compound, symmetry, case, functional, remark, result
amorphous indium zinc oxide with an atomic In:Zn ratio of 2:1, -, "Zn atom (neighbours O at 2.01, 2.03, 2.12 and 2.25 Å; H at 1.71 Å; nearest metal Zn at 2.88 Å; 1.71 Å from the defect) at an O vacancy holding two H (charge 0; as two H on metals; the missing O was bonded to 2 In and 2 Zn; nearest metals In at 2.1 Å, Zn at 2.2 Å, Zn at 2.3 Å, In at 2.3 Å and Zn at 3.3 Å)", LAK on r²SCAN geometries, such values missed their lab check; a learned potential made the glass, zinc-67 quadrupolar coupling C_Q -20.9 MHz; EFG asymmetry parameter η 0.26
gaseous NiCl(NH2), -, name: amidochloronickel, binary-encounter-Bethe (BEB) theory on Hartree-Fock orbitals with an ωB97M-V threshold, not checked against measurements; its ionization threshold is unsure; Hartree-Fock's electronic state may differ from DFT's, electron-impact total ionization cross section (TICS) at 70 eV 8.53 Å²; electron-impact total ionization cross section (TICS) at 100 eV 8.43 Å²; electron-impact total ionization cross section (TICS) at 200 eV 7.01 Å²; electron-impact total ionization cross section (TICS) at 500 eV 4.39 Å²; electron-impact total ionization cross section (TICS) at 1000 eV 2.76 Å²
Cu2O(100) with 5.6 bridging OH per 100 Å² (model for the native oxide on copper), -, "MoCl5 adsorbed on a full inhibitor layer of butylphosphonic acid (bound by BuPO3H2 + OH* → PC4H10O3* + H2O; 5.6 per nm²), less one molecule per cell,, cell footprint 1.43 nm²", transition-state theory on optB88-vdW//r²SCAN+rVV10, "not checked against measurements; its electronic state is in doubt; the adsorbed precursor is ionized, so this holds only at about one per cell; the reference layer relaxed to a lower form; with estimated vibrations", Arrhenius activation energy of molecular desorption at 400 °C 1.12 eV; log10 of the rate coefficient for molecular desorption in s⁻¹ at 250 °C 5.5; log10 of the rate coefficient for molecular desorption in s⁻¹ at 400 °C 8.0; log10 of the rate coefficient for molecular desorption in s⁻¹ at 550 °C 9.5
the aqueous cleavage of the Si-O bond of Si(OH)3-OSi(OH)F2 (a cluster model of SiO2) by water (helped by H3PO4), -, "3 further explicit waters, etchant at 1 mol/L, associative path", ωB97M-V/SMD//B3LYP-D4, this method missed its lab check; the change with temperature is unreliable, activation free energy at 80 °C (largest rise from the reactants or any earlier minimum) 88.1 kJ/mol; lg(k/s⁻¹) per bond from Eyring theory at 80 °C and c(etchant) = 1 mol/L -0.2; activation free energy at 160 °C (largest rise from the reactants or any earlier minimum) 108.0 kJ/mol; lg(k/s⁻¹) per bond from Eyring theory at 160 °C and c(etchant) = 1 mol/L -0.1
"Sn-doped t-HfO2 (P42/nmc, 6.25% Sn on cation sites)", -, "zero external stress, random alloy modelled by one Hf30Sn2O64 SQS", DFT-PBEsol, not checked against measurements, "pseudocubic lattice parameter, shortest axis 5.056 angstrom; intermediate pseudocubic lattice constant 5.058 angstrom; length of the longest pseudocubic cell edge 5.199 angstrom"
InGaZnO4 quenched into the amorphous state at 270 K ps⁻¹, -, "O atom (bonded to 3 In and 1 Zn at 1.94 to 2.33 Å), quenched, defect-free, sample ID 5", LAK on r²SCAN geometries, such values missed their lab check; a learned potential made the glass, ¹⁷O quadrupole coupling constant (C_Q) 1.88 MHz
clean molybdenum (110) surface, -, "trimethylindium adsorbed on a full inhibitor layer of aniline (bound by aniline → C6H6N* + ½ H2; 2.6 per nm²), less one molecule per cell,, 10 Pa gas pressure, 1.54 nm² cell", transition-state theory on rev-vdW-DF2//r²SCAN+rVV10, not checked against measurements; with estimated vibrations, "log₁₀ of the equilibrium fractional surface coverage of the undissociated molecule at 250 °C, reactions excluded 0.0"
fragmentation of a free CrO molecule into the Cr⁻ anion and atomic oxygen upon electron capture, -, -, r²SCAN-D4//ωB97X-D3(BJ), not checked against measurements, thermochemical reaction threshold ΔE(0 K) 4.35 eV
gas-phase dissociation AlMe3(thf) → AlMe2(thf) + CH3, -, thf: tetrahydrofuran, PBE0-D3(BJ)//ωB97X-D3(BJ), not checked against measurements, bond dissociation energy at 0 K 3.52 eV
the gas-phase dissociative electron attachment e⁻ + HfCl2Br → HfClBr⁻ + Cl, -, -, B2GP-PLYP-D3(BJ)//ωB97X-D3(BJ), not checked against measurements, thermochemical reaction threshold ΔE(0 K) 3.81 eV
amorphous HfO2 between Ti3AlC(001) electrodes, -, O atom (bonded to 4 Hf at 2.09 to 2.55 Å and 1 Ti at 2.42 Å; 2.4 Å into the amorphous HfO2 from the electrode's outer plane) in a stack, LAK ΔSCF on r²SCAN geometries, atoms' shifts narrowly missed their lab check; one small model of the interface; the stack's own moments are left out; the shift's zero is unsure by a few tenths of an eV, O 1s binding energy shift relative to the average in amorphous HfO2 at 3 to 5.5 Å from the metal 0.71 eV
a-Al2O3 with an OH site density of 7.2 sites/nm², -, "reaction [C2H5O]* + Mo(NtBu)2(NMe2)2 → NMe2* + [C2H5O]Mo(NtBu)2(NMe2) (Mo(NtBu)2(NMe2)2 = bis(tert-butylimido)bis(dimethylamido)molybdenum) at a full inhibitor layer of ethanol (bound by EtOH + OH* → C2H5O* + H2O; 5.4 per nm²), less one molecule per cell,, cell footprint 1.11 nm²", rev-vdW-DF2//r²SCAN+rVV10, not checked against measurements; in the adsorbed product the ligand only bridges to the surface; one patch of a glass that a learned potential made; the slab has a lower form, ΔE_rxn (separated reactants → adsorbed products) 0.55 eV
"single Cu atom on S-deficient freestanding monolayer 1H-WS2, one S atom removed from the top surface", -, -, RPBE on r²SCAN+rVV10 geometries, not checked against measurements, "through-layer migration barrier for an atom landing on the upper face, relative to its landing site 5.84 eV; activation energy for passing through the sheet from below, starting from the landing site 4.61 eV"
NbBr4⁻(g) → NbBr3(g) + Br⁻(g), -, -, ωB97M-V//ωB97X-D3(BJ), not checked against measurements, dissociation energy D_0 3.01 eV
gaseous MnCp2⁻, -, anion of: bis(cyclopentadienyl)manganese, ωB97M-V//ωB97X-D3(BJ), -, 2S+1 (ground state) 1
4H-SiC(0001) with bilayer-height steps and H termination away from the reaction site, -, "reaction NH2* → NH* + H* (decomposition of an adsorbed fragment; the group's H moves to a surface C atom that is two bonds from its site) at two neighbouring atoms of a step's edge (C-NH2 and bare C), cell cross-section 2.62 nm² parallel to the surface", transition-state theory on HSE06-D3(BJ)//r²SCAN+rVV10 with a ωB97M-V cluster correction, r2SCAN+rVV10 missed its lab check on barriers; the reference surface relaxed to a lower form, "log10 of the rate coefficient for crossing the barrier, in s⁻¹, at 1100 °C 8.0; log10 of the rate coefficient for crossing the barrier, in s⁻¹, at 1350 °C 8.7; log10 of the rate coefficient for crossing the barrier, in s⁻¹, at 1600 °C 9.3"
gaseous NbMe, -, name: methylniobium, PBE0-D3(BJ)//ωB97X-D3(BJ), not checked against measurements; a ground state's spin is unsure, EA_adiab 0.49 eV; vertical photodetachment energy of the anion 0.49 eV
antipolar Pbca-Hf0.5Zr0.5O2 with 6.25% of the host cations replaced by germanium, -, "in-plane cell vectors of the polar phase's (111) plane scaled by +1% biaxial strain, own orientation of lowest energy, one special quasi-random Hf15Zr15Ge2O64 cell", HSE06 on r²SCAN+rVV10 geometries, not checked against measurements, "energy of the highest filled state with respect to the polar Pca2_1 film's, with the anions as the alignment reference 0.08 eV; ΔE_CBM vs polar Pca21 film (anion alignment) -0.55 eV"
"model native oxide of Mo: a-MoO3, 4.1 OH nm⁻²", -, "reaction O-[C6H11]* + MoCl5 → O-MoCl4* + [C6H11]Cl at a full inhibitor layer of 3-hexyne (bound by hexyne + H* → C6H11*; 2.7 per nm²), 10 Pa gas pressure, 1.46 nm² cell", transition-state theory on optB88-vdW//r²SCAN+rVV10, "not checked against measurements; a structure isn't fully relaxed; from a constrained structure, not a true saddle; one patch of a glass that a learned potential made; with estimated vibrations", log10 of the rate constant from the adsorbed state in s⁻¹ at 400 °C -9.0
amorphous In-Ga-Zn oxide (In:Ga:Zn = 2:1:1), -, "Zn atom (bonded to 5 O; 2.48 Å from the defect) at interstitial H (charge -1; as a hydroxyl; nearest metals Zn at 2.5 Å, Zn at 2.6 Å, Ga at 2.7 Å, In at 2.8 Å and Ga at 3.0 Å)", DFT (r2SCAN), "not checked against measurements; a learned potential made the glass; the structure isn't a minimum in HSE06; metals trap two of the electrons, and in HSE06 such forms are almost never as stable as charge +1; includes a lasting rearrangement of the glass; without the cell's charged background, about 0.2 eV higher per unit of positive charge; with the core hole its sign may differ", initial-state ΔBE(Zn 1s) vs. the Zn mean in the defect-free film -0.27 eV; initial-state ΔBE(Zn 1s) vs. the same atom without the defect 0.03 eV
GeSi3, P-4m2, "Co on Ge's site, an ordered alloy", DD-RSH-CAM, -, minimum Co–Si interatomic distance in charge state 0 2.44 angstrom; off-center displacement of Co (charge state 0) 0.02 angstrom; minimum Co–Si interatomic distance in charge state -1 2.40 angstrom; off-center displacement of Co (charge state -1) 0.01 angstrom
isolated neutral Nb–Ir atom pair, -, "pair energy minus the sum of the isolated-atom energies, lowest state found", scalar-relativistic Hartree-Fock, not checked against measurements, energy relative to the separated atoms at R = 0.35 Å 10592.3 eV; energy relative to the separated atoms at R = 0.4 Å 7274.9 eV; energy relative to the separated atoms at R = 0.45 Å 5082.3 eV; energy relative to the separated atoms at R = 0.5 Å 3590.5 eV; energy relative to the separated atoms at R = 0.6 Å 1927.1 eV; energy relative to the separated atoms at R = 0.7 Å 1111.2 eV
Zr dopant at the coincident-lattice interphase boundary between Cu(111) and body-centred cubic Ta(110), -, "0.78 nm² of interface per solute atom, supercell with 14:10 surface cells, rotation angle 10.2°, in-plane strains in Ta of 3.1% and -2.7%", DFT (r2SCAN), "this method missed its lab check; an idealized interface, with no sites tried inside the Ta; the conductor would break within itself first", "Rice-Wang change in work of separation per solute atom, solute on the Ta fracture surface (negative if embrittling) 0.55 eV; change in the Griffith work of interfacial separation due to the solute (solute on the Ta fracture surface) 0.11 J/m2"
Si2N2O/Si(001), -, "Si dangling bond (backed by three Si, a centre of the Pb family) near the interface, 0.8 Å into the Si from interface 1, total charge 0, reaction: Si-H + HF → Si-F + H2", r²SCAN+rVV10 + transition-state theory with a kT/h prefactor, one path at one site in one model; an end point may not be fully relaxed; not checked against measurements, log10(kf/s⁻¹) with zero-point energy correction at 125 °C 10.2; log10(kf/s⁻¹) with zero-point energy correction at 400 °C 11.5; log10(k_rev/s⁻¹) with zero-point energy correction at 125 °C -2.7; log10(k_rev/s⁻¹) with zero-point energy correction at 400 °C 3.9
gaseous ReO2Br, -, name: bromodioxorhenium, r²SCAN-D4//ωB97X-D3(BJ), not checked against measurements, ionisation energy (vertical) 9.50 eV; ionization energy (adiabatic) 9.34 eV; EA_v 2.17 eV; EA_adiab 2.42 eV; vertical photodetachment energy of the anion 2.49 eV
wurtzite AlN with Sc on 12.5% of the cation sites, -, "stress-free, one quasi-random Al42Sc6N48 cell", DFT (LDA), the same calculation in r2SCAN+rVV10 missed its lab check, "basal-plane high-frequency permittivity ε∞,11, 3 ∥ c 4.80; ε∞,∥ 5.04"
gas-phase dissociative ionization e⁻ + Ir(hfac)(CO) → Ir(hfac)⁺ + CO + 2 e⁻, -, hfac: hexafluoroacetylacetonato, r²SCAN-D4//ωB97X-D3(BJ), not checked against measurements, thermochemical reaction threshold ΔE(0 K) 11.25 eV
wurtzite gallium(III) nitride, P6_3mc, "H interstitial neighboring a Si-on-Ga substitution, most favourable atomic arrangement for each defect charge", hybrid DFT (HSE06), the pair may not be bound; not checked against measurements, "relaxation volume at charge +2, Fermi level at the top of the valence band 2.8 Å3; ΔV_rel (q = +2, EF = EC) 15.0 Å3; dE_f/dε_∥ ((001) biaxial strain, tension positive, charge state +2, EF = E_VBM) -60 meV/%; rate of change of the formation energy with uniaxial-stress tensile strain along [100], q = +2, Fermi energy at the valence band edge, lowest value over orientations -23 meV/%; upper limit over orientations of the formation energy vs. tensile strain slope, uniaxial stress along [100], charge +2, Fermi energy at the valence band edge -16 meV/%"
the reaction CHNH* → CNH* + H* on Al/Ni-terminated NiAl(110), -, -, r²SCAN+rVV10//rev-vdW-DF2, not checked against measurements, reaction energy with each species adsorbed separately 0.16 eV
gaseous Mo(NtBu)H, -, name: (tert-butylimido)hydridomolybdenum, CCSD(T)//ωB97X-D3(BJ), not checked against measurements; spin-contaminated, ionisation energy (vertical) 7.49 eV; EA_v 0.84 eV
hydrogen interstitial (H_i) in a-In-Ga-Zn-O with In:Ga:Zn = 1:1:2, -, realization no. 7 of the 162-atom cell, HSE06 (relaxed in HSE06), "a learned potential made the glass; the activation energy is too high, to judge by measurements; corrected for the glass's own relaxation", long-range Em from the lowest-energy site in the +1 charge state 1.30 eV
isolated neutral Li–Ni atom pair, -, "pair energy minus the sum of the isolated-atom energies, lowest state found", scalar-relativistic LDA, not checked against measurements, energy relative to the separated atoms at R = 0.3 Å 711.8 eV; energy relative to the separated atoms at R = 0.35 Å 478.7 eV; energy relative to the separated atoms at R = 0.4 Å 334.7 eV; energy relative to the separated atoms at R = 0.45 Å 241.7 eV; energy relative to the separated atoms at R = 0.5 Å 178.6 eV; energy relative to the separated atoms at R = 0.6 Å 100.6 eV